{"compound": "La2Pd3Zn", "space_group": "No. 69", "method": "r2SCAN", "energy of formation [eV/atom]": -0.77}
{"compound": "LaCo4Ge4", "space_group": "I4/m", "method": "r2SCAN", "mean Bader basin volume (La) [Å³]": 22.3, "mean Bader basin volume (Co) [Å³]": 12.2, "mean Bader basin volume (Ge) [Å³]": 17.3}